First-principles data

NaScMn$_2$O$_6$ (I-42m, No. 121) / MACE-MPA-0 (machine-learned potential) (remark: not the ground state) / V/N 10 A^3/atom